Ba2ZrS4 [I4/mmm, #139] | DFT-HSE06 | theoretical least direct gap: 1.56 eV
Pb3GeBr8 [R-3m, #166] | DFT-HSE06 | theoretical least direct gap: 2.84 eV
I-AuBr [I41/amd] | DFT-HSE06 | theoretical least direct gap: 2.62 eV
Ba2LuNbO6 [Fm-3m, #225] | DFT-HSE06 | theoretical least direct gap: 4.59 eV | density: 7.22 g/cm³
MgNH [P4/nmm, #129] | DFT-HSE06 | theoretical least direct gap: 3.27 eV
Li7NbO4F4 [Fmm2, #42] | DFT-HSE06 | theoretical least direct gap: 3.81 eV | density: 3.42 g/cm³
Cs2Sn2O3 [I213] | DFT-HSE06 | theoretical least direct gap: 2.15 eV
SrAlF5 [I4/m, #87] | DFT-HSE06 | theoretical least direct gap: 9.50 eV